Relaxed structures from a DFT study of these cases:
- a regular Si-Si bond with added H near the interface of SiO2 on relaxed Si0.5Ge0.5(001)
- a regular Si-Si bond near the interface of SiO2 on relaxed Si0.5Ge0.5(001)

They can include metastable forms and reference structures, such as a clean host or a free molecule. Learned potentials proposed many of the starting structures, and made any amorphous part.

A periodic cell (Ge47H5O72Si89, charge -1), relaxed in r2SCAN:
213
Lattice="11.1006 0 0 0 11.1006 0 0.0499 0.6202 30.3851" pbc="T T T"
H 2.716 8.328 0.019
O 10.406 5.622 0.172
O 10.891 0.318 0.406
O 5.4 9.205 0.431
Ge 6.648 1.163 0.549
Ge 1.682 7.323 0.521
O 3.536 10.971 0.454
Si 6.545 6.261 0.642
H 2.997 3.036 0.727
Si 4.01 4.135 0.695
Si 0.917 1.447 0.767
Si 9.49 4.506 0.929
Si 9.887 10.214 0.874
Si 5.954 8.273 1.681
Si 2.701 0.346 1.819
Ge 5.646 2.946 1.931
Si 2.821 5.744 1.934
Ge 0.099 8.544 1.979
Si 8.206 0.148 2.087
Ge 10.976 3.065 2.075
Si 8.135 5.745 2.283
Ge 4.283 7.182 3.193
Ge 4.141 1.582 3.308
Si 1.42 4.397 3.347
Si 6.937 9.747 3.332
Si 1.542 9.904 3.303
Ge 9.605 1.589 3.437
Ge 9.722 7.151 3.383
Si 6.944 4.219 3.52
Ge 0.034 0.133 4.691
Si 2.784 2.994 4.708
Ge 5.497 5.677 4.735
Si 2.881 8.52 4.676
Ge 5.517 11.182 4.683
Ge 0.012 5.712 4.768
Si 8.363 8.534 4.77
Si 8.313 2.934 4.898
Ge 1.43 1.565 6.096
Si 4.11 4.336 6.147
Ge 1.474 7.132 6.093
Ge 6.986 7.076 6.106
Si 4.149 9.869 6.132
Si 9.723 9.893 6.133
Ge 6.931 1.476 6.156
Si 9.71 4.341 6.175
Ge 0.032 2.966 7.521
Ge 5.546 2.96 7.513
Si 2.767 5.698 7.522
Si 8.328 5.688 7.532
Ge 0.043 8.529 7.508
Ge 5.58 8.517 7.499
Si 2.78 11.237 7.499
Si 8.345 11.219 7.528
Ge 4.132 1.548 8.905
Ge 9.707 1.545 8.902
Si 1.422 4.334 8.912
Si 6.976 4.314 8.91
Ge 4.152 7.104 8.888
Ge 9.699 7.109 8.897
Si 1.439 9.887 8.917
Si 6.982 9.87 8.905
Si 2.79 2.979 10.287
Si 8.355 2.957 10.284
Ge 5.553 5.685 10.281
Ge 11.092 5.67 10.292
Si 2.802 8.509 10.291
Si 8.323 8.516 10.281
Ge 0.026 11.244 10.312
Ge 5.577 11.245 10.293
Ge 1.448 1.589 11.703
Ge 7.002 1.574 11.697
Si 4.144 4.333 11.677
Si 9.692 4.304 11.694
Ge 1.432 7.068 11.668
Ge 6.962 7.102 11.678
Si 4.17 9.875 11.668
Si 9.68 9.87 11.652
Si 8.309 5.666 13.042
Ge 11.069 8.476 12.997
Si 2.843 11.26 13.039
Ge 0.03 2.999 13.123
Ge 5.597 3.041 13.068
Si 2.766 5.64 13.089
Ge 5.539 8.503 13.089
Si 8.363 11.236 13.068
Si 1.387 9.88 14.276
Ge 4.254 1.577 14.437
Ge 9.706 7 14.419
Si 7.021 9.84 14.426
Ge 9.701 1.572 14.481
Si 6.933 4.441 14.523
Ge 4.07 7.085 14.47
Si 1.451 4.314 14.579
Si 2.621 8.517 15.731
Si 8.316 3.027 15.817
Si 8.384 8.459 15.778
Ge 0.078 11.213 15.782
Ge 5.707 11.233 15.826
Si 2.823 2.863 15.914
Ge 0.049 5.738 15.974
Ge 5.504 5.834 15.97
Ge 3.74 10.248 16.877
Si 2.003 0.842 16.988
Si 10.188 9.404 16.964
Si 0.832 7.754 17.094
Si 7.126 1.553 17.166
Ge 9.811 4.159 17.338
Si 4.215 4.263 17.268
Si 6.948 7.313 17.266
H 10.801 3.092 17.828
O 8.35 0.913 18.093
O 7.621 6.197 18.236
O 6.372 8.462 18.308
H 3.924 9.865 18.339
Si 5.495 2.633 18.424
O 3.261 5.066 18.392
O 9.799 9.837 18.514
O 1.82 0.738 18.652
O 1.059 7.659 18.745
O 4.315 1.565 18.842
Si 8.794 5.468 19.07
Si 8.906 10.99 19.214
Si 2.876 1.55 19.576
O 2.197 2.998 19.649
Si 2.337 4.58 19.636
O 0.857 5.2 19.556
O 9.822 6.622 19.594
O 6.203 3.083 19.816
Si 0.321 6.705 19.825
Si 6.544 9.076 19.797
O 7.59 10.302 19.872
O 9.839 0.667 20.308
O 5.1 9.604 20.34
O 8.105 4.788 20.381
O 7.043 7.93 20.85
Si 6.681 4.191 20.874
O 5.526 5.322 20.926
O 3.153 1.018 21.062
O 2.94 4.995 21.067
O 3.894 7.395 21.102
O 0.648 7.19 21.326
Si 4.169 5.877 21.591
Si 4.313 8.884 21.57
Si 10.405 11.405 21.791
O 3.016 9.71 22.033
O 9.868 9.906 22.03
O 0.908 11.373 22.037
Si 2.506 11.239 22.243
O 6.869 3.447 22.284
Si 6.818 7.907 22.459
O 5.418 8.693 22.764
O 9.783 1.313 22.875
Si 0.527 6.935 22.915
O 6.789 6.4 23.019
O 10.976 5.495 23.242
O 4.172 5.774 23.204
O 8.007 8.6 23.245
Si 9.509 9.105 23.374
O 1.961 7.079 23.624
O 10.637 7.999 23.596
O 3.05 0.626 23.684
Si 6.538 3.02 23.805
O 5.163 2.189 23.886
O 7.678 2.001 24.316
Si 9.288 1.983 24.258
O 9.813 3.483 24.259
Si 3.183 6.338 24.364
Si 10.089 5.029 24.515
Si 7.109 5.892 24.532
Si 4.021 1.411 24.725
O 6.516 4.389 24.686
O 8.713 5.857 24.655
O 9.458 10.025 24.664
O 2.689 5.094 25.246
O 3.933 7.412 25.3
O 3.127 2.533 25.443
O 9.847 1.248 25.584
O 6.493 6.953 25.593
O 10.899 5.234 25.885
Si 10.112 10.785 25.893
O 4.665 11.542 25.86
O 0.605 10.486 25.989
Si 3.155 3.922 26.249
Si 5.173 7.576 26.334
O 5.262 9.142 26.746
O 4.6 4.236 26.887
Si 4.483 10.521 27.125
O 2.89 10.245 27.277
O 9.435 10.258 27.263
Si 1.413 10.858 27.356
O 1.34 1.357 27.471
O 2.145 3.818 27.476
Si 10.587 5.037 27.458
O 4.939 6.714 27.677
O 9.073 5.517 27.767
O 10.76 3.468 27.877
Si 5.115 5.158 28.123
Si 1.114 2.794 28.154
O 6.657 4.727 28.316
O 0.555 5.957 28.261
Si 10.155 9.69 28.602
O 0.602 10.222 28.602
O 4.983 11.134 28.55
O 10.273 8.09 28.667
Si 7.97 5.421 28.956
Si 0.173 7.034 29.417
O 4.255 4.926 29.452
O 7.54 6.856 29.585
H 7.44 2.305 29.71
O 1.421 2.678 29.713
O 9.319 10.241 29.858
O 8.612 4.461 30.118
Si 5.055 11.264 30.199

A periodic cell (Ge47H5O72Si89, charge -1), relaxed in r2SCAN:
213
Lattice="11.1006 0 0 0 11.1006 0 0.0499 0.6202 30.3851" pbc="T T T"
O 10.461 5.465 0.054
O 10.996 0.392 0.366
O 3.499 11.038 0.418
Ge 6.628 1.124 0.533
H 5.406 5.749 0.548
Ge 1.641 7.31 0.488
Si 7.767 7.275 0.542
O 5.191 9.143 0.506
Si 4.426 4.634 0.651
Si 9.932 10.302 0.779
Si 0.978 1.519 0.853
Si 9.505 4.503 0.956
Si 5.941 8.23 1.678
Si 2.725 0.356 1.841
Ge 5.621 2.948 1.874
Si 2.742 5.706 1.911
Ge 0.085 8.585 1.917
Si 8.225 0.139 2.05
Ge 10.939 3.056 2.137
Si 8.249 5.839 2.3
Ge 4.233 7.178 3.158
Ge 4.163 1.606 3.298
Si 6.974 9.719 3.309
Si 1.536 9.907 3.284
Si 6.948 4.281 3.434
Si 1.407 4.375 3.367
Ge 9.818 7.195 3.431
Ge 9.57 1.567 3.456
Ge 5.558 11.185 4.649
Ge 0.035 0.133 4.687
Si 2.799 2.994 4.714
Ge 5.492 5.7 4.688
Si 2.861 8.522 4.662
Ge 0.061 5.733 4.806
Si 8.395 8.544 4.78
Si 8.294 2.98 4.854
Ge 6.945 1.502 6.132
Ge 1.435 1.564 6.09
Si 4.13 4.354 6.132
Ge 6.991 7.08 6.081
Ge 1.502 7.154 6.128
Si 4.157 9.877 6.094
Si 9.738 9.902 6.146
Si 9.713 4.351 6.156
Ge 0.035 2.973 7.507
Ge 5.551 2.964 7.501
Si 2.793 5.707 7.527
Si 8.331 5.694 7.517
Ge 0.046 8.536 7.525
Ge 5.589 8.528 7.473
Si 2.792 11.234 7.483
Si 8.357 11.241 7.517
Ge 4.137 1.551 8.894
Ge 9.72 1.552 8.898
Si 1.431 4.339 8.901
Si 6.985 4.316 8.899
Ge 4.176 7.115 8.886
Ge 9.698 7.11 8.894
Si 1.453 9.891 8.916
Si 6.989 9.883 8.885
Si 2.794 2.98 10.278
Si 8.364 2.962 10.278
Ge 5.569 5.688 10.277
Ge 11.1 5.673 10.284
Si 2.815 8.512 10.288
Si 8.324 8.523 10.269
Ge 0.037 11.248 10.307
Ge 5.584 11.25 10.282
Si 9.688 9.87 11.642
Ge 1.456 1.592 11.7
Ge 7.01 1.575 11.69
Si 4.151 4.335 11.666
Si 9.702 4.306 11.687
Ge 1.44 7.07 11.663
Ge 6.973 7.108 11.675
Si 4.181 9.878 11.663
Si 8.321 5.67 13.034
Ge 11.074 8.475 12.993
Si 2.85 11.258 13.034
Ge 0.035 2.999 13.118
Ge 5.604 3.042 13.06
Si 2.775 5.639 13.084
Ge 5.545 8.504 13.086
Si 8.372 11.234 13.061
Si 1.396 9.877 14.274
Ge 4.261 1.575 14.428
Ge 9.713 6.997 14.419
Si 7.03 9.838 14.423
Ge 9.71 1.568 14.477
Si 6.944 4.444 14.512
Ge 4.079 7.083 14.469
Si 1.456 4.312 14.573
Si 2.628 8.511 15.732
Si 8.323 3.027 15.806
Si 8.386 8.452 15.78
Ge 0.086 11.208 15.782
Ge 5.714 11.234 15.819
Si 2.825 2.856 15.903
Ge 0.057 5.735 15.974
Ge 5.52 5.833 15.967
Ge 3.751 10.243 16.874
Si 2.013 0.836 16.988
Si 10.195 9.394 16.957
Si 0.84 7.747 17.102
Si 7.135 1.554 17.156
Si 4.226 4.25 17.244
Ge 9.82 4.148 17.333
Si 6.957 7.308 17.287
H 10.811 3.078 17.812
O 8.369 0.907 18.065
O 7.636 6.185 18.245
O 6.389 8.445 18.346
H 3.943 9.857 18.335
Si 5.498 2.626 18.413
O 3.288 5.068 18.37
O 9.793 9.818 18.506
O 1.834 0.732 18.654
O 4.338 1.54 18.845
O 1.062 7.65 18.755
Si 8.806 5.446 19.075
Si 8.915 10.988 19.193
O 0.881 5.176 19.524
Si 2.896 1.539 19.576
O 2.238 2.996 19.633
Si 2.369 4.577 19.614
O 9.839 6.593 19.605
O 6.169 3.124 19.805
Si 0.338 6.673 19.825
Si 6.559 9.09 19.824
O 7.593 10.328 19.863
O 9.864 0.665 20.272
O 8.116 4.767 20.387
O 5.112 9.618 20.361
Si 6.671 4.212 20.87
O 5.562 5.388 20.927
O 7.074 7.979 20.908
O 2.975 5.002 21.041
O 3.151 1.022 21.071
O 3.891 7.419 21.112
O 0.68 7.102 21.338
Si 4.184 5.901 21.583
Si 4.313 8.904 21.587
Si 10.403 11.381 21.759
O 9.908 9.855 21.948
O 3.006 9.72 22.039
O 0.899 11.397 22.058
O 6.799 3.461 22.28
Si 2.5 11.249 22.255
Si 6.832 7.971 22.516
O 9.706 1.255 22.83
O 5.406 8.72 22.793
Si 0.526 6.868 22.927
O 6.828 6.465 23.081
O 4.182 5.78 23.195
O 11.008 5.43 23.31
O 7.996 8.725 23.304
Si 9.547 9.108 23.327
O 10.58 7.916 23.537
O 3.053 0.623 23.697
O 1.948 7.053 23.657
Si 6.486 3.037 23.804
O 5.067 2.291 23.935
O 9.605 3.491 24.085
Si 9.18 1.961 24.18
O 7.569 1.927 24.256
Si 3.185 6.3 24.368
Si 10.042 4.957 24.523
Si 7.136 5.91 24.58
O 9.698 10.08 24.564
O 6.561 4.396 24.695
O 8.741 5.896 24.722
Si 4.001 1.402 24.764
O 2.704 5.019 25.208
O 3.925 7.361 25.323
O 9.769 1.311 25.54
O 3.061 2.439 25.56
O 6.489 6.923 25.668
Si 10.192 10.88 25.837
O 10.82 4.932 25.923
O 4.723 11.525 25.851
O 0.699 10.777 25.99
Si 3.129 3.882 26.27
Si 5.148 7.539 26.375
O 5.253 9.107 26.767
O 4.589 4.188 26.89
O 9.51 10.224 27.145
Si 4.518 10.514 27.128
O 2.923 10.293 27.267
Si 1.471 10.942 27.411
O 2.128 3.881 27.509
Si 10.551 4.976 27.515
O 4.867 6.675 27.712
O 1.428 1.395 27.794
O 9.03 5.425 27.836
O 10.81 3.491 28.145
Si 5.052 5.114 28.141
O 0.497 6.073 28.107
Si 1.203 2.881 28.358
O 6.596 4.742 28.4
Si 10.175 9.72 28.537
O 0.654 10.12 28.531
O 5.016 11.095 28.568
O 10.171 8.127 28.749
Si 7.919 5.422 29.031
Si 0.138 7.043 29.364
O 4.165 4.82 29.462
O 7.527 6.894 29.573
H 7.392 2.24 29.665
O 9.389 10.492 29.697
O 1.616 2.899 29.908
O 8.494 4.485 30.24
Si 5.015 11.217 30.221
H 2.761 8.893 30.368

A periodic cell (Ge47H5O72Si89, charge -1), relaxed in r2SCAN:
213
Lattice="11.1006 0 0 0 11.1006 0 0.0499 0.6202 30.3851" pbc="T T T"
O 10.456 5.538 0.09
O 10.942 0.383 0.315
O 5.385 9.196 0.4
O 3.539 10.974 0.445
Ge 6.641 1.171 0.512
Ge 1.664 7.34 0.486
Si 4.32 4.492 0.69
H 5.536 5.651 0.657
Si 6.946 6.561 0.698
Si 0.969 1.474 0.806
Si 9.925 10.29 0.823
Si 9.554 4.466 0.921
Si 5.923 8.379 1.732
Si 2.713 0.33 1.829
Ge 5.585 2.901 1.907
Si 2.748 5.718 1.897
Ge 0.107 8.594 1.944
Si 8.228 0.189 2.05
Ge 10.99 3.044 2.115
Si 8.271 5.697 2.344
Ge 4.276 7.151 3.164
Ge 4.114 1.587 3.319
Si 6.958 9.805 3.325
Si 1.551 9.909 3.305
Si 1.409 4.408 3.36
Ge 9.774 7.203 3.409
Ge 9.599 1.588 3.46
Si 6.915 4.214 3.488
Ge 0.041 0.135 4.706
Ge 5.537 0.117 4.688
Si 2.779 3.016 4.707
Ge 5.506 5.686 4.725
Si 2.89 8.521 4.668
Ge 0.031 5.734 4.797
Si 8.357 8.554 4.761
Si 8.304 2.955 4.892
Ge 1.434 1.584 6.103
Si 4.111 4.344 6.148
Ge 6.99 7.094 6.104
Ge 1.501 7.153 6.118
Si 4.159 9.877 6.121
Si 9.719 9.898 6.14
Ge 6.948 1.506 6.18
Si 9.698 4.356 6.18
Ge 0.022 2.982 7.518
Ge 5.548 2.977 7.524
Si 2.778 5.709 7.525
Si 8.329 5.698 7.531
Ge 0.045 8.54 7.512
Ge 5.577 8.533 7.498
Si 2.786 11.243 7.488
Si 8.352 11.238 7.532
Ge 4.133 1.552 8.904
Ge 9.713 1.552 8.908
Si 1.432 4.339 8.903
Si 6.984 4.327 8.907
Ge 4.16 7.112 8.893
Ge 9.701 7.114 8.897
Si 1.452 9.894 8.914
Si 6.991 9.88 8.901
Si 2.792 2.989 10.28
Si 8.358 2.968 10.271
Ge 5.56 5.686 10.284
Ge 11.1 5.671 10.286
Si 2.806 8.518 10.281
Si 8.33 8.523 10.275
Ge 0.043 11.247 10.31
Ge 5.587 11.249 10.288
Si 9.69 9.873 11.646
Ge 1.461 1.593 11.701
Ge 7.012 1.582 11.692
Si 4.145 4.335 11.677
Si 9.694 4.307 11.687
Ge 1.441 7.073 11.664
Ge 6.976 7.105 11.677
Si 4.175 9.877 11.66
Si 8.318 5.669 13.035
Ge 11.072 8.476 12.991
Si 2.85 11.259 13.028
Ge 0.036 3.003 13.111
Ge 5.603 3.049 13.061
Si 2.772 5.637 13.082
Ge 5.546 8.507 13.079
Si 8.37 11.238 13.055
Si 1.396 9.878 14.265
Ge 4.261 1.577 14.427
Ge 9.712 6.998 14.42
Si 7.031 9.841 14.417
Ge 9.709 1.572 14.47
Si 6.944 4.445 14.517
Ge 4.077 7.085 14.463
Si 1.458 4.313 14.569
Si 2.627 8.516 15.725
Si 8.325 3.028 15.806
Si 8.386 8.456 15.774
Ge 0.086 11.209 15.77
Ge 5.718 11.236 15.814
Si 2.827 2.861 15.899
Ge 0.059 5.734 15.967
Ge 5.514 5.835 15.964
Si 10.197 9.398 16.95
Ge 3.752 10.247 16.868
Si 2.012 0.838 16.976
Si 0.84 7.748 17.091
Si 7.134 1.553 17.153
Si 4.221 4.257 17.246
Ge 9.825 4.149 17.328
Si 6.956 7.306 17.274
H 10.813 3.083 17.825
O 8.36 0.919 18.085
O 7.634 6.187 18.24
O 6.387 8.442 18.338
H 3.938 9.863 18.331
Si 5.497 2.631 18.406
O 3.277 5.063 18.381
O 9.802 9.83 18.502
O 1.826 0.735 18.643
O 1.063 7.654 18.747
O 4.328 1.555 18.84
Si 8.809 5.45 19.064
Si 8.914 10.988 19.195
Si 2.885 1.542 19.564
O 2.214 2.993 19.647
Si 2.358 4.574 19.624
O 0.876 5.19 19.555
O 9.834 6.604 19.602
O 6.18 3.106 19.804
Si 0.332 6.691 19.822
Si 6.563 9.079 19.815
O 7.602 10.31 19.869
O 9.854 0.658 20.292
O 8.121 4.77 20.38
O 5.119 9.611 20.359
Si 6.683 4.199 20.861
O 5.562 5.364 20.931
O 7.071 7.959 20.896
O 3.148 1.009 21.055
O 2.973 4.987 21.054
O 3.895 7.404 21.098
O 0.661 7.157 21.333
Si 4.186 5.888 21.577
Si 4.317 8.889 21.575
Si 10.402 11.383 21.773
O 3.013 9.705 22.035
O 9.876 9.876 22.005
O 0.901 11.367 22.046
Si 2.501 11.233 22.234
O 6.834 3.45 22.276
Si 6.827 7.941 22.501
O 5.405 8.695 22.786
O 9.752 1.275 22.859
Si 0.518 6.904 22.916
O 6.817 6.435 23.07
O 4.187 5.788 23.193
O 10.969 5.466 23.261
O 7.991 8.668 23.308
Si 9.523 9.108 23.369
O 1.943 7.045 23.65
O 10.609 7.959 23.582
O 3.043 0.621 23.679
Si 6.511 3.02 23.793
O 5.106 2.243 23.909
Si 9.222 1.966 24.211
O 9.669 3.491 24.152
O 7.61 1.939 24.275
Si 3.186 6.309 24.358
Si 10.056 4.99 24.509
Si 7.124 5.893 24.57
O 9.578 10.054 24.64
Si 4.007 1.389 24.731
O 6.551 4.378 24.692
O 8.728 5.884 24.726
O 2.726 5.031 25.214
O 3.915 7.375 25.323
O 3.097 2.456 25.522
O 9.799 1.299 25.57
O 6.474 6.907 25.663
O 4.688 11.498 25.831
O 10.886 5.044 25.884
Si 10.146 10.853 25.883
O 0.649 10.659 26.017
Si 3.163 3.883 26.253
Si 5.142 7.541 26.367
O 5.247 9.105 26.78
O 4.621 4.188 26.887
Si 4.492 10.509 27.118
O 9.464 10.274 27.232
O 2.9 10.258 27.29
Si 1.442 10.904 27.415
O 2.165 3.86 27.495
Si 10.608 4.998 27.47
O 1.416 1.38 27.697
O 4.868 6.681 27.717
O 9.081 5.459 27.774
O 10.823 3.487 28.051
Si 5.076 5.121 28.13
O 0.556 6.033 28.154
Si 1.203 2.855 28.292
O 6.632 4.79 28.39
O 5 11.142 28.533
Si 10.153 9.7 28.583
O 0.615 10.172 28.595
O 10.217 8.098 28.691
Si 7.994 5.426 28.971
Si 0.173 7.046 29.368
O 4.201 4.809 29.457
O 7.649 6.917 29.564
H 7.398 2.325 29.658
O 1.593 2.842 29.848
O 9.327 10.301 29.824
O 8.57 4.474 30.163
Si 5.052 11.269 30.18
H 2.784 8.923 30.361

A periodic cell (Ge47H5O72Si89, net moment 1 μB), relaxed in r2SCAN:
213
Lattice="11.1006 0 0 0 11.1006 0 0.0499 0.6202 30.3851" pbc="T T T"
O 10.472 5.486 0.065
O 10.98 0.378 0.337
O 5.262 9.165 0.442
O 3.522 11.017 0.419
Ge 6.641 1.143 0.508
Ge 1.652 7.324 0.472
H 5.414 5.751 0.6
Si 4.426 4.628 0.656
Si 7.545 7.04 0.69
Si 0.988 1.487 0.82
Si 9.934 10.298 0.801
Si 9.566 4.451 0.927
Si 5.882 8.327 1.716
Si 2.732 0.343 1.828
Ge 5.619 2.938 1.867
Si 2.739 5.712 1.893
Ge 0.111 8.591 1.924
Si 8.231 0.169 2.044
Ge 10.983 3.025 2.126
Si 8.347 5.719 2.363
Ge 4.229 7.159 3.163
Ge 4.153 1.606 3.293
Si 6.983 9.766 3.322
Si 1.549 9.915 3.291
Si 1.417 4.38 3.362
Ge 9.834 7.212 3.439
Ge 9.587 1.576 3.46
Si 6.929 4.244 3.456
Ge 0.045 0.138 4.693
Ge 5.55 0.106 4.663
Si 2.802 3.001 4.713
Ge 5.51 5.705 4.701
Si 2.879 8.534 4.665
Ge 0.071 5.733 4.806
Si 8.39 8.548 4.778
Si 8.307 2.974 4.869
Ge 6.95 1.505 6.144
Ge 1.442 1.573 6.094
Si 4.135 4.355 6.132
Ge 6.999 7.09 6.093
Ge 1.515 7.153 6.124
Si 4.168 9.884 6.105
Si 9.744 9.906 6.143
Si 9.72 4.358 6.162
Ge 0.041 2.978 7.512
Ge 5.558 2.971 7.507
Si 2.802 5.71 7.529
Si 8.341 5.7 7.522
Ge 0.057 8.539 7.519
Ge 5.594 8.534 7.484
Si 2.797 11.243 7.487
Si 8.364 11.241 7.52
Ge 4.144 1.556 8.897
Ge 9.725 1.556 8.9
Si 1.438 4.344 8.903
Si 6.992 4.323 8.902
Ge 4.18 7.119 8.89
Ge 9.71 7.114 8.895
Si 1.458 9.898 8.915
Si 6.997 9.888 8.891
Si 2.8 2.985 10.28
Si 8.369 2.966 10.279
Ge 5.575 5.693 10.281
Ge 11.108 5.676 10.287
Si 2.818 8.517 10.288
Si 8.334 8.527 10.271
Ge 0.043 11.253 10.309
Ge 5.59 11.255 10.285
Si 9.694 9.875 11.644
Ge 1.461 1.597 11.702
Ge 7.016 1.581 11.692
Si 4.157 4.339 11.667
Si 9.707 4.309 11.688
Ge 1.446 7.075 11.664
Ge 6.979 7.114 11.675
Si 4.185 9.882 11.663
Si 8.326 5.673 13.034
Ge 11.079 8.479 12.994
Si 2.855 11.262 13.034
Ge 0.04 3.004 13.119
Ge 5.608 3.046 13.061
Si 2.779 5.643 13.082
Ge 5.55 8.509 13.085
Si 8.377 11.239 13.061
Si 1.4 9.881 14.272
Ge 4.265 1.579 14.428
Ge 9.718 7 14.419
Si 7.035 9.842 14.421
Ge 9.713 1.573 14.477
Si 6.948 4.447 14.512
Ge 4.083 7.087 14.467
Si 1.461 4.318 14.572
Si 2.631 8.516 15.729
Si 8.328 3.032 15.807
Si 8.389 8.456 15.776
Ge 0.087 11.21 15.777
Ge 5.718 11.238 15.816
Si 2.83 2.861 15.901
Ge 0.061 5.737 15.974
Ge 5.52 5.834 15.964
Ge 3.754 10.248 16.869
Si 2.014 0.839 16.98
Si 10.196 9.399 16.956
Si 0.843 7.752 17.1
Si 7.136 1.559 17.156
Si 4.224 4.257 17.248
Ge 9.824 4.151 17.334
Si 6.958 7.308 17.279
H 10.816 3.079 17.808
O 8.366 0.91 18.065
O 7.635 6.182 18.232
O 6.385 8.444 18.333
H 3.946 9.864 18.33
Si 5.496 2.629 18.415
O 3.278 5.072 18.366
O 9.794 9.825 18.502
O 1.831 0.733 18.642
O 4.331 1.547 18.834
O 1.062 7.656 18.751
Si 8.804 5.451 19.071
Si 8.909 10.989 19.194
O 0.875 5.186 19.528
Si 2.889 1.543 19.566
O 2.224 2.998 19.62
Si 2.359 4.578 19.611
O 9.833 6.604 19.595
O 6.174 3.113 19.807
Si 0.332 6.684 19.823
Si 6.553 9.084 19.814
O 7.587 10.321 19.856
O 9.85 0.661 20.282
O 5.106 9.611 20.35
O 8.114 4.771 20.381
Si 6.672 4.209 20.867
O 5.555 5.378 20.921
O 7.067 7.968 20.892
O 2.969 4.992 21.04
O 3.145 1.022 21.059
O 3.881 7.411 21.102
O 0.663 7.125 21.336
Si 4.178 5.894 21.575
Si 4.306 8.896 21.575
Si 10.396 11.381 21.766
O 3.004 9.717 22.031
O 9.892 9.863 21.978
O 0.893 11.389 22.044
Si 2.493 11.245 22.238
O 6.811 3.462 22.28
Si 6.823 7.955 22.499
O 9.715 1.256 22.846
O 5.4 8.706 22.781
Si 0.517 6.884 22.923
O 6.818 6.448 23.065
O 4.179 5.78 23.189
O 10.989 5.444 23.292
O 7.987 8.695 23.298
Si 9.528 9.104 23.347
O 10.589 7.935 23.562
O 3.035 0.629 23.683
O 1.942 7.051 23.651
Si 6.488 3.034 23.799
O 5.071 2.281 23.923
O 9.62 3.488 24.107
Si 9.185 1.96 24.192
O 7.574 1.932 24.267
Si 3.18 6.302 24.356
Si 10.038 4.967 24.51
Si 7.125 5.904 24.566
O 9.622 10.057 24.61
Si 3.991 1.401 24.741
O 6.549 4.392 24.697
O 8.73 5.892 24.721
O 2.708 5.025 25.209
O 3.914 7.364 25.321
O 3.066 2.443 25.55
O 9.769 1.305 25.555
O 6.481 6.924 25.655
O 4.693 11.511 25.831
O 10.829 4.965 25.909
Si 10.154 10.866 25.859
O 0.659 10.715 26.01
Si 3.135 3.883 26.258
Si 5.144 7.542 26.358
O 5.237 9.108 26.77
O 4.593 4.186 26.895
Si 4.495 10.514 27.109
O 9.473 10.253 27.197
O 2.902 10.289 27.294
Si 1.441 10.925 27.417
O 2.133 3.874 27.501
Si 10.566 4.992 27.495
O 4.881 6.682 27.709
O 1.388 1.389 27.758
O 9.047 5.456 27.836
O 10.808 3.508 28.134
Si 5.059 5.123 28.13
O 0.517 6.075 28.108
Si 1.194 2.875 28.328
O 6.605 4.752 28.408
O 5.014 11.122 28.538
Si 10.149 9.71 28.562
O 0.621 10.138 28.57
O 10.161 8.113 28.757
Si 7.941 5.405 29.018
Si 0.149 7.046 29.355
O 4.183 4.842 29.466
O 7.542 6.88 29.607
H 7.413 2.267 29.652
O 9.337 10.383 29.779
O 1.615 2.872 29.881
O 8.526 4.47 30.223
Si 5.031 11.248 30.178
H 2.777 8.908 30.364
